With rev-vdW-DF2, we obtain for the band of the scissor of SiH2 bonded to two Si (one mode per cell) at the reacting site after the step SiH2(g) → SiH2* (at the two atoms of one dimer (bare Si and bare Si)) on bare Si(001) slab with the (2×1) reconstruction (2.4 nm² surface cell) (remark: not checked against measurements; the product may have lower forms) an infrared band strength per cell for out-of-plane polarisation of 58 km/mol.
With GGA-PBEsol, we obtain for the band of the O-H stretch of OH bonded to two Al (the higher in wavenumber of 2 such; 2 modes per cell) at the reacting site before the step O-H* + HfCl4 → O-HfCl3* + HCl on α-Al2O3(0001) (hydroxylated, bridging OH: 15.3 nm⁻²) (1.4 nm² surface cell) (remark: not checked against measurements; rough, from few k-points) an IR band intensity per simulation cell (sum over both field directions parallel to the surface) of 9.0 km/mol.
Calculations on the band of the rock of CH3 bonded to C (mixed with the C-C stretch of CH3 bonded to C; N-C stretch of CH2 bonded to C and N; the 2nd highest in wavenumber of 3 such; 3 modes per cell) at the reacting site after the step N-H* + Hf(NEtMe)4 → N-Hf(NEtMe)3* + HNEtMe on saturated AlN(10-10) with one Al–NH2 bond per topmost Al and one N–H bond per topmost N (0.9 nm² surface cell) with GGA-PBEsol (remark: not checked against measurements; the product may have lower forms; rough, from few k-points) yield an IR band intensity per simulation cell (sum over both field directions parallel to the surface) of 190 km/mol.
Calculations on the band of the antisymmetric C-H stretch of CH3 bonded to O (mixed with the symmetric C-H stretch of CH3 bonded to C; 2 modes per cell) at the reacting site after the step N-H* + Hf(MeCp)2Me(OMe) → N-Hf(MeCp)2(OMe)* + CH4 on β-Si3N4(0001) surface terminated with 6.0 NH2 and 6.0 NH per nm² (1.5 nm² surface cell) with r²SCAN+rVV10 (remark: not checked against measurements; the product may have lower forms) yield an infrared band strength per cell for out-of-plane polarisation of 35 km/mol.
With r²SCAN+rVV10, we obtain for the band of the Si-O stretch of OH bonded to Si (mixed with the bend of OH bonded to Si; motion of the slab's own bonds; 3 modes per cell) at the reacting site before the step Hf-O-H* + HfCl4 → Hf-O-HfCl3* + HCl (earlier: HfCl4 binds at O-H and loses Cl as HCl, then H2O replaces the grafted group's Cl with OH, releasing HCl (three times)) on α-cristobalite SiO2(101) with 4.9 single silanols per nm² (1.6 nm² cell) (remark: not checked against measurements) an infrared band strength per cell for out-of-plane polarisation of 310 km/mol.
Calculations on the band of the skeletal bend at Sn bonded to two F and four O (mixed with the symmetric Sn-F stretch of F bonded to two Sn; 2 modes per cell) on fluorinated rutile SnO2(110), with 4.7 terminal F and 4.7 bridging F per nm² (1.3 nm² surface cell) with rev-vdW-DF2 (remark: not checked against measurements) yield an infrared band strength per cell for out-of-plane polarisation of 51 km/mol.
Calculations on the band of the bend of OH bonded to two Hf (the highest in wavenumber of 5 such; one mode per cell) at the reacting site after the step O-H* + HfI4 → O-HfI3* + HI on hydroxylated monoclinic HfO2(-111), with 2.3 terminal OH and 2.3 bridging OH per nm² (1.3 nm² cell) with rev-vdW-DF2 (remark: not checked against measurements; the product may have lower forms) yield an infrared band strength per cell for out-of-plane polarisation of 0.3 km/mol.
With r²SCAN+rVV10, we obtain for the band of the Hf-Cl stretch of Cl bonded to Ge and Hf (one mode per cell) at the reacting site after the step HfCl4 → HfCl3* + Cl* on unpassivated Ge(100) reconstructed into asymmetric dimers with p(2×2) periodicity (1.3 nm² surface cell) (remark: not checked against measurements; this method's intensities are noisy on Si and Ge, and weak ones by twofold or more; the product may have lower forms) an infrared band strength per cell for out-of-plane polarisation of 0.5 km/mol.